Simulation summary

ScIrCuAl in F-43m by r2SCAN meta-GGA → interband ε2 (3 eV) 12, interband ε2 (5 eV) 12